Calculated properties

## tetragonal LiBO2 (space group I-42d)
r2SCAN meta-GGA results
remark: without LO-TO splitting
highest optical phonon frequency at Γ: 969 cm-1

## monoclinic RbH5P2O8 (space group C2/c)
r2SCAN meta-GGA results
remark: has imaginary modes; without LO-TO splitting
highest optical phonon frequency at Γ: 3102 cm-1

## CoAlF5 (space group C2/m)
r2SCAN+U results
remark: has imaginary modes; without LO-TO splitting
highest optical phonon frequency at Γ: 750 cm-1

## TiRuSi (space group Pnma)
r2SCAN meta-GGA results
remark: without LO-TO splitting
highest optical phonon frequency at Γ: 437 cm-1